DFT results

At the r2SCAN+rVV10 level, Ba2SrB2S6 (C2/m) shows an electron DOS effective mass of 0.82 m₀, a conduction band effective density of states Nc at 300 K of 1.9e+19 per cm³, an energy offset of the second conduction band from the first of 0.95 eV, a hole effective mass mh* of 0.94 m₀, a valence band DOS mass of 2.0 m₀ and a Nv at 300 K of 7.2e+19 per cm³. At the r2SCAN+U level, KVHSe2O7 (P21/m) shows an electron DOS effective mass of 8.0 m₀, a conduction band effective density of states Nc at 300 K of 5.6e+20 per cm³, an energy separation to the next conduction band of the same spin of 0.02 eV, a hole effective mass mh* of 31 m₀, a valence band DOS mass of 14 m₀ and a Nv at 300 K of 1.4e+21 per cm³. At the r2SCAN+rVV10 level, CsGdBeS3 (Cmcm) shows an electron DOS effective mass of 0.94 m₀, a conduction band effective density of states Nc at 300 K of 2.3e+19 per cm³, an energy separation to the next conduction band of the same spin of 0.14 eV, a hole effective mass mh* of 1.1 m₀, a valence band DOS mass of 2.2 m₀ and a Nv at 300 K of 8.5e+19 per cm³. At the r²SCAN level, Co1 Li1 S2 (No. 164) shows an electron DOS effective mass of 3.6 m₀, a conduction band effective density of states Nc at 300 K of 1.7e+20 per cm³, an energy offset of the second conduction band from the first of 0.02 eV, a hole effective mass mh* of 1.5 m₀, a valence band DOS mass of 7.4 m₀ and a Nv at 300 K of 5e+20 per cm³. At the r²SCAN level, Ag2 Cu1 F8 Pb1 (No. 2) shows an electron DOS effective mass of 5.4 m₀, a conduction band effective density of states Nc at 300 K of 3.2e+20 per cm³, an energy separation to the next conduction band of the same spin of 0.23 eV, a hole effective mass mh* of 3.5 m₀, a valence band DOS mass of 4.8 m₀ and a Nv at 300 K of 2.7e+20 per cm³. According to r²SCAN, thortveitite-type Tm₂Si₂O₇ has an electron DOS effective mass of 0.50 m₀, a conduction band effective density of states Nc at 300 K of 8.8e+18 per cm³, an energy offset of the second conduction band from the first of 1.35 eV, a hole effective mass mh* of 3.3 m₀, a valence band DOS mass of 4.5 m₀ and a Nv at 300 K of 2.4e+20 per cm³. At the r2SCAN+rVV10 level, Cs1 Cu1 La2 S3 Se1 (No. 63) shows an electron DOS effective mass of 1.0 m₀, a conduction band effective density of states Nc at 300 K of 2.7e+19 per cm³, an energy offset of the second conduction band from the first of 0.00 eV, a hole effective mass mh* of 2.1 m₀, a valence band DOS mass of 4.6 m₀ and a Nv at 300 K of 2.5e+20 per cm³. According to r²SCAN, Bi1 Hg1 O4 Y1 (No. 12) has an electron DOS effective mass of 2.3 m₀, a conduction band effective density of states Nc at 300 K of 8.9e+19 per cm³, an energy offset of the second conduction band from the first of 0.14 eV, a hole effective mass mh* of 1.6 m₀, a valence band DOS mass of 2.8 m₀ and a Nv at 300 K of 1.2e+20 per cm³.